We ran GGA-PBEsol on the band of the Si-O stretch of OH bonded to Hf and Si (one mode per cell) at the reacting site before the step O-Hf(OMe)3* + H2S → O-Hf(OMe)2(SH)* + MeOH (earlier: Hf(OMe)4 monomer binds at O-H and loses OMe as MeOH) on α-cristobalite SiO₂(101) slab bearing 4.9 single silanols (≡Si-OH) per square nanometer of surface (1.6 nm² per periodic cell) (remark: not checked against measurements) and found that its infrared intensity (per cell, field normal to the surface) is 63 km/mol.

We ran GGA-PBEsol on the band of the bend of GeH bonded to three Si (2 modes per cell) at the reacting site before the step Br* + H* → HBr(g) (at neighbouring atoms of two dimers in one row (Ge-Br and Ge-H)) on otherwise H-passivated Si(001)-(2×1) surface (2.4 nm² per periodic cell) (remark: not checked against measurements) and found that its infrared intensity (per cell, field normal to the surface) is 0.1 km/mol.

We ran rev-vdW-DF2 on the band of the rock of NH2 bonded to Si (mixed with the Si-N stretch of NH2 bonded to Si; motion of the slab's own bonds; the higher in wavenumber of 2 such; 5 modes per cell) at the reacting site before the step N-MoF5* + NH3 → N-MoF4(NH2)* + HF (earlier: MoF6 binds at N-H and loses F as HF; one surface proton had also moved) on β-Si3N4(0001) with 6.0 NH2 and 6.0 NH per nm² (1.5 nm² cell) (remark: not checked against measurements) and found that its infrared intensity (per cell, field normal to the surface) is 27 km/mol.

We ran r2SCAN+rVV10 on the band of the twist of SiH2 bonded to N and O (one mode per cell) at the reacting site before the step O-SiH2(NEt2)* + H2O → O-SiH2(OH)* + HNEt2 (earlier: SiH2(NEt2)2 binds at O-H and loses NEt2 as HNEt2) on amorphous InGaZnO₄ slab bearing 6.9 OH per square nanometer of surface (1.2 nm² per periodic cell) (remark: not checked against measurements; one small patch, and a learned potential made the glass) and found that its infrared intensity (per cell, field normal to the surface) is 0.8 km/mol.

We ran GGA-PBEsol on the band of the Hf-O stretch of O bonded to two Al and Hf (mixed with the Al-O stretch of O bonded to two Al and Hf; one mode per cell) at the reacting site after the step O-HfCl3* + H2O → O-HfCl2(OH)* + HCl (earlier: HfCl4 binds at O-H and loses Cl as HCl) on hydroxyl-terminated α-Al₂O₃(0001) (15.3 μ-OH/nm²) (1.4 nm² per periodic cell) (remark: not checked against measurements; the product may have lower forms) and found that its infrared intensity (per cell, field normal to the surface) is 100 km/mol.

We ran GGA-PBEsol on the band of the antisymmetric Hf-N stretch of N bonded to two C and Hf (mixed with the rock of CH3 bonded to N; symmetric N-C stretch of CH3 bonded to N; one mode per cell) at the reacting site after the step O-H* + Hf(NMe2)4 → O-Hf(NMe2)3* + HNMe2 on dimerized Ge(100)-(2×1) slab with one Ge–OH and one Ge–H bond per dimer (all Ge–OH on the same side of the row) (1.3 nm² per periodic cell) (remark: not checked against measurements; another conformer than in r2SCAN+rVV10; the product may have lower forms; rough, from few k-points) and found that its infrared intensity (per cell, summed over both in-plane directions) is 71 km/mol.

When the band of the antisymmetric Ru-C stretch of CH bonded to two C and Ru (mixed with the skeletal bend at CH bonded to two C and Ru; 2 modes per cell) at the reacting site after the step RuCp2 → C10H9Ru* + H* (RuCp2 dissociates at a C-H bond of a ring) on bare Ru(0001) (1.0 nm² cell) is calculated with rev-vdW-DF2 (remark: not checked against measurements; the product may have lower forms), the infrared intensity (per cell, field normal to the surface) is 9.2 km/mol.

When the band of the bend of CH bonded to two C and N (mixed with the rock of CH3 bonded to C; C-C stretch of CH3 bonded to C; the lower in wavenumber of 2 such; 2 modes per cell) at the reacting site after the step SiH3(NiPr2) → SiH3* + NiPr2* on clean (110) surface of molybdenum (1.1 nm² per periodic cell) is calculated with rev-vdW-DF2 (remark: not checked against measurements; the product may have lower forms), the infrared intensity (per cell, field normal to the surface) is 0.0 km/mol.